DFT (r2SCAN) gives a Cd substitutional on Ca in RhCa3Sr (R-3m) (substituted fraction x = 1/21) a substitution energy of 0.13 eV. r2SCAN+D3(BJ) gives Sb substituting for Se in Ta3ReS6Se2 (Cm) (1 in 4) a substitution energy of 2.06 eV. r2SCAN+D4 predicts that a sheet of SiSe (Cmc21) (3 layers) has a computed band gap of 0.71 eV. PBEsol+SOC gives Ni8Gd2SiGe (Immm) a density of states within about 0.4 eV of the Fermi energy of 0.643 states/eV per atom, a largest on-site spin moment of 6.753 Bohr magnetons and a maximum absolute local orbital moment of 0.041 Bohr magnetons. GAM gives a Ge substitutional on Si in Co3Si (I4/mcm) (substituted fraction x = 1/8) a density of states within about 0.4 eV of the Fermi energy of 1.147 states/eV per atom, a near-EF spin polarization of -68.49 %, a total spin moment per cell of 25.04 Bohr magnetons and a largest on-site spin moment of 1.172 Bohr magnetons. r2SCAN+SOC predicts that a neutral Ir vacancy in IrRh (Pmmn) (32-atom cell) has a density of states within about 0.4 eV of the Fermi energy of 1.090 states/eV per atom. hybrid DFT (HSE06) predicts that RhPS (P213) has a volume of 14.8 Å3/atom. EV93 predicts that an O substitutional on N in NiCa2N2 (I4/mmm) (substituted fraction x = 1/12) has a total spin moment per cell of 1 Bohr magnetons and a largest on-site spin moment of 1.028 Bohr magnetons.